With r²SCAN, we obtain for NbMnP (space group P21/m) a mean Nb Bader volume of 13.5 Å3, a mean Mn Bader volume of 10.7 Å3 and a mean P Bader volume of 16.3 Å3. Calculations on Cu2F3 (space group Imm2) with r²SCAN+U yield a mean Cu Bader volume of 10.6 Å3 and a mean F Bader volume of 13.3 Å3. With r²SCAN, we obtain for Zr2Ti3Cu2 (space group R3m, #160) a mean Zr Bader volume of 17.2 Å3, a mean Ti Bader volume of 15.6 Å3 and a mean Cu Bader volume of 20.1 Å3. With r²SCAN, we obtain for La2NiPdCu (space group P2_1/m, #11) a mean La Bader volume of 23.4 Å3, a mean Ni Bader volume of 18.2 Å3, a mean Pd Bader volume of 27.1 Å3 and a mean Cu Bader volume of 17.2 Å3. With r²SCAN+U, we obtain for BaAg4Cu3F12 (space group Im-3, #204) a mean Ag Bader volume of 18.1 Å3, a mean Ba Bader volume of 25.8 Å3, a mean Cu Bader volume of 12.0 Å3 and a mean F Bader volume of 13.7 Å3. Calculations on Zn2MnN3 (space group Cmc2_1, #36) with r²SCAN yield a mean Zn Bader volume of 10.4 Å3, a mean Mn Bader volume of 8.1 Å3 and a mean N Bader volume of 12.8 Å3. Calculations on V3Ir5 (space group Cmmm, #65) with r²SCAN yield a mean V Bader volume of 8.9 Å3 and a mean Ir Bader volume of 16.8 Å3. With r²SCAN+rVV10, we obtain for Ca3La2YTe6 (space group C2/m, #12) a mean Ca Bader volume of 14.7 Å3, a mean La Bader volume of 24.8 Å3, a mean Y Bader volume of 17.7 Å3 and a mean Te Bader volume of 45.1 Å3. With r²SCAN+U, we obtain for VP3O9 (space group P2_12_12_1, #19) a mean V Bader volume of 8.0 Å3, a mean P Bader volume of 2.8 Å3 and a mean O Bader volume of 15.8 Å3. With r²SCAN, we obtain for SrO2 (space group Pnma) a mean Sr Bader volume of 16.8 Å3 and a mean O Bader volume of 14.4 Å3. With r²SCAN, we obtain for La3Pd4In7 (space group C2/m, #12) a mean La Bader volume of 23.3 Å3, a mean Pd Bader volume of 23.9 Å3 and a mean In Bader volume of 22.9 Å3. Calculations on Co(HSeO3)2·2H2O (space group P21/c) with r²SCAN+U+rVV10 yield a mean Co Bader volume of 9.3 Å3, a mean H Bader volume of 1.7 Å3, a mean Se Bader volume of 15.1 Å3 and a mean O Bader volume of 15.3 Å3. With r²SCAN, we obtain for LaCuGa (space group P6_3/mmc, #194) a mean La Bader volume of 23.4 Å3, a mean Cu Bader volume of 20.1 Å3 and a mean Ga Bader volume of 23.8 Å3. Calculations on Mg2GaVN4 (space group Pmn2_1, #31) with r²SCAN yield a mean Mg Bader volume of 5.2 Å3, a mean Ga Bader volume of 9.6 Å3, a mean V Bader volume of 7.8 Å3 and a mean N Bader volume of 16.7 Å3. With r²SCAN, we obtain for Pd2SnSb (space group P-6m2, #187) a mean Pd Bader volume of 19.1 Å3, a mean Sn Bader volume of 20.4 Å3 and a mean Sb Bader volume of 22.7 Å3. With r²SCAN, we obtain for Ca2MgPd3Ga4 (space group P-4m2, #115) a mean Ca Bader volume of 14.2 Å3, a mean Mg Bader volume of 6.8 Å3, a mean Pd Bader volume of 25.4 Å3 and a mean Ga Bader volume of 20.5 Å3. Calculations on ScHfZr2O (space group P4/mmm, #123) with r²SCAN yield a mean Sc Bader volume of 12.2 Å3, a mean Hf Bader volume of 28.5 Å3, a mean Zr Bader volume of 20.2 Å3 and a mean O Bader volume of 10.9 Å3. Calculations on Pb4SnPoS4 (space group R3m, #160) with r²SCAN+rVV10 yield a mean Pb Bader volume of 25.1 Å3, a mean Sn Bader volume of 24.2 Å3, a mean Po Bader volume of 39.0 Å3 and a mean S Bader volume of 28.2 Å3. Calculations on Mg6PtSn2 (space group Immm, #71) with r²SCAN yield a mean Mg Bader volume of 8.0 Å3, a mean Pt Bader volume of 53.8 Å3 and a mean Sn Bader volume of 57.1 Å3. With r²SCAN, we obtain for Ti2RhGa (space group Cmmm, #65) a mean Ti Bader volume of 10.7 Å3, a mean Rh Bader volume of 21.1 Å3 and a mean Ga Bader volume of 17.9 Å3. With r²SCAN, we obtain for Sc2NiAs2 (space group P6_3mc, #186) a mean Sc Bader volume of 10.9 Å3, a mean Ni Bader volume of 14.0 Å3 and a mean As Bader volume of 25.9 Å3. With r²SCAN, we obtain for SrW6S8 (space group R-3, #148) a mean Sr Bader volume of 18.6 Å3, a mean W Bader volume of 13.8 Å3 and a mean S Bader volume of 23.4 Å3. Calculations on RbAu2SbSe4 (space group I222) with r²SCAN+rVV10 yield a mean Rb Bader volume of 28.8 Å3, a mean Au Bader volume of 28.5 Å3, a mean Sb Bader volume of 21.9 Å3 and a mean Se Bader volume of 33.4 Å3. With r²SCAN, we obtain for Mg4Ag3Zn (space group R-3m) a mean Mg Bader volume of 6.3 Å3, a mean Ag Bader volume of 30.1 Å3 and a mean Zn Bader volume of 27.3 Å3. With r²SCAN, we obtain for Sr2ScPd4Sn3 (space group P-4m2, #115) a mean Sr Bader volume of 19.7 Å3, a mean Sc Bader volume of 13.3 Å3, a mean Pd Bader volume of 25.8 Å3 and a mean Sn Bader volume of 25.3 Å3. With r²SCAN, we obtain for SmFeB4 (space group Pbam, #55) a mean Sm Bader volume of 14.8 Å3, a mean Fe Bader volume of 10.1 Å3 and a mean B Bader volume of 8.8 Å3. Calculations on MgCuAuGa (space group F-43m, #216) with r²SCAN yield a mean Mg Bader volume of 5.4 Å3, a mean Cu Bader volume of 15.9 Å3, a mean Au Bader volume of 25.1 Å3 and a mean Ga Bader volume of 15.2 Å3. With r²SCAN+rVV10, we obtain for C12H11N3 (space group P2_1, #4) a mean C Bader volume of 11.0 Å3, a mean H Bader volume of 6.3 Å3 and a mean N Bader volume of 12.1 Å3. With r²SCAN, we obtain for Sr2Ag5Zn12 (space group R-3m) a mean Sr Bader volume of 18.7 Å3, a mean Ag Bader volume of 18.8 Å3 and a mean Zn Bader volume of 17.0 Å3. Calculations on YRuGa3 (space group Pm-3m, #221) with r²SCAN yield a mean Y Bader volume of 14.7 Å3, a mean Ru Bader volume of 20.1 Å3 and a mean Ga Bader volume of 17.3 Å3. Calculations on Ca4Zn3Si (space group Pmm2, #25) with r²SCAN yield a mean Ca Bader volume of 16.5 Å3, a mean Zn Bader volume of 34.4 Å3 and a mean Si Bader volume of 36.9 Å3. With r²SCAN+rVV10, we obtain for TbBiBr6 (space group C2, #5) a mean Tb Bader volume of 16.4 Å3, a mean Bi Bader volume of 21.7 Å3 and a mean Br Bader volume of 39.6 Å3.